{"compound": "Zr₆FeAs₂", "space_group": "P6̄2m, hexagonal", "method": "vdW-DF-cx", "electronic density of states near the Fermi level (within about 0.4 eV) [states/eV per atom]": 0.898}
{"compound": "TaWCr2", "space_group": "Fm-3m", "system": "Fe substituting for Cr, 1 in 16", "method": "AM05", "electronic density of states near the Fermi level (within about 0.4 eV) [states/eV per atom]": 0.610}
{"compound": "Ni₃AgAl₂", "space_group": "P4/mmm, tetragonal", "method": "DFT-r2SCAN", "electronic density of states near the Fermi level (within about 0.4 eV) [states/eV per atom]": 0.456, "modulus of rigidity (Hill average) [GPa]": 68.44, "isotropic Young's modulus in the Voigt–Reuss–Hill (VRH) scheme [GPa]": 180.0, "stiffness matrix element C11 [GPa]": 221.4, "stiffness matrix element C12 [GPa]": 128.4, "stiffness matrix element C13 [GPa]": 142.2}
{"compound": "La2Ni4AuSb3", "space_group": "P-4m2", "system": "neutral La vacancy, 30-atom cell", "method": "DFT-r2SCAN", "electronic density of states near the Fermi level (within about 0.4 eV) [states/eV per atom]": 0.607}
{"compound": "CuGeAsTe", "space_group": "R3m, rhombohedral", "system": "neutral As self-interstitial, supercell size: 28 atoms", "method": "r²SCAN+SOC", "electronic density of states near the Fermi level (within about 0.4 eV) [states/eV per atom]": 0.352}
{"compound": "MgZnRhO₄", "space_group": "Imma, orthorhombic", "system": "In-for-Zn substitution, substitution level 1/4", "method": "DFT-HSE06", "electronic density of states near the Fermi level (within about 0.4 eV) [states/eV per atom]": 0.062, "spin polarization near the Fermi level [%]": -99.78, "total magnetic moment per cell [μB]": 3, "maximum local spin moment [μB]": 0.596}
{"compound": "Pt₃Cu₂", "space_group": "R3̄m, rhombohedral", "system": "neutral Pt antisite on the Cu site, supercell size: 35 atoms", "method": "DFT-PBEsol", "electronic density of states near the Fermi level (within about 0.4 eV) [states/eV per atom]": 0.848}
{"compound": "Cu₃SbTe₄", "space_group": "I4̄2m, tetragonal", "method": "DFT-PBEsol", "electronic density of states near the Fermi level (within about 0.4 eV) [states/eV per atom]": 0.397}
{"compound": "Zn4Se5O3", "space_group": "P-43m", "method": "mBEEF", "electronic density of states near the Fermi level (within about 0.4 eV) [states/eV per atom]": 0.958}
{"compound": "TiWSi", "space_group": "Pnma", "system": "neutral Si-on-W antisite, 24-atom cell", "method": "DFT-HSE06", "electronic density of states near the Fermi level (within about 0.4 eV) [states/eV per atom]": 0.341}
{"compound": "Cu₂Cr₃SbSe₈", "space_group": "R3̄m, rhombohedral", "system": "neutral Cr antisite on the Cu site, supercell size: 28 atoms", "method": "DFT-r2SCAN", "electronic density of states near the Fermi level (within about 0.4 eV) [states/eV per atom]": 0.233, "spin polarization near the Fermi level [%]": 38.85, "total magnetic moment per cell [μB]": 20.39, "maximum local spin moment [μB]": 3.542}
{"compound": "ZrMoSeTe3", "space_group": "P3m1", "method": "DFT (LDA)", "electronic density of states near the Fermi level (within about 0.4 eV) [states/eV per atom]": 0.404}
{"compound": "ScCu₄P₂", "space_group": "P4₂/mnm, tetragonal", "system": "neutral vacancy on the Sc sublattice, supercell size: 28 atoms", "method": "DFT-r2SCAN", "electronic density of states near the Fermi level (within about 0.4 eV) [states/eV per atom]": 0.241}
{"compound": "La3CoBi", "space_group": "R-3m", "method": "optPBE-vdW", "electronic density of states near the Fermi level (within about 0.4 eV) [states/eV per atom]": 0.954}
{"compound": "Ti₄CP₂N", "space_group": "P3̄m1, trigonal", "system": "As-for-P substitution, substitution level 1/8", "method": "mBEEF", "electronic density of states near the Fermi level (within about 0.4 eV) [states/eV per atom]": 0.409}
{"compound": "MoAl5", "space_group": "R-3c", "system": "Cd substituting for Mo, 1 in 8", "method": "rev-vdW-DF2", "electronic density of states near the Fermi level (within about 0.4 eV) [states/eV per atom]": 0.329}
{"compound": "Y₉In₃N₂", "space_group": "P3̄m1, trigonal", "system": "Pb-for-In substitution (site 2 of 2), substitution level 1/6", "method": "BLYP", "electronic density of states near the Fermi level (within about 0.4 eV) [states/eV per atom]": 0.738}
{"compound": "HfNi₄Al₃", "space_group": "P4/mmm, tetragonal", "system": "Pb-for-Al substitution (site 3 of 3), substitution level 1/12", "method": "r²SCAN+SOC", "electronic density of states near the Fermi level (within about 0.4 eV) [states/eV per atom]": 0.502}
{"compound": "CaAu10Ag2", "space_group": "P-1", "method": "DFT-HSE06", "remark": "doubtful", "electronic density of states near the Fermi level (within about 0.4 eV) [states/eV per atom]": 0.205}
{"compound": "NbMo₃", "space_group": "Immm, orthorhombic", "method": "OFR2", "electronic density of states near the Fermi level (within about 0.4 eV) [states/eV per atom]": 0.523}
{"compound": "UCu₂As₂", "space_group": "P3̄m1, trigonal", "method": "PBEsol+D3(BJ)", "electronic density of states near the Fermi level (within about 0.4 eV) [states/eV per atom]": 1.027, "spin polarization near the Fermi level [%]": 91.07, "maximum local spin moment [μB]": 1.830}
{"compound": "Y₆AlSb₂", "space_group": "P6̄2m, hexagonal", "method": "DFT (LDA)", "electronic density of states near the Fermi level (within about 0.4 eV) [states/eV per atom]": 1.378}
{"compound": "Hf3Zr2C5", "space_group": "I4/mmm", "system": "neutral Hf vacancy (site 2 of 2), 50-atom cell", "method": "DFT-PBEsol", "electronic density of states near the Fermi level (within about 0.4 eV) [states/eV per atom]": 0.236}
{"compound": "Sr₃CaFe₄O₁₂", "space_group": "P4/mmm, tetragonal", "system": "neutral vacancy on the Sr sublattice (site 2 of 3), supercell size: 40 atoms", "method": "DFT-HSE06", "electronic density of states near the Fermi level (within about 0.4 eV) [states/eV per atom]": 0.086, "spin polarization near the Fermi level [%]": 62.47, "maximum local spin moment [μB]": 3.479}